Calculated properties

ωB97X-D3(BJ) predicts that gaseous BaH⁺ (singlet, cation of: barium monohydride) has a Hirshfeld charge of the barium atom of 1.31 e and a Hirshfeld charge of the hydrogen atom of -0.32 e.

ωB97X-D3(BJ) gives gaseous BaO (name: barium monoxide) a Hirshfeld charge of the barium atom of 0.73 e and a Hirshfeld charge of the oxygen atom of -0.73 e.

ωB97X-D3(BJ) gives gaseous Ba(OH)⁺ (singlet, cation of: hydroxobarium) a Hirshfeld charge of the barium atom of 1.34 e and a Hirshfeld charge on the OH ligand of -0.35 e.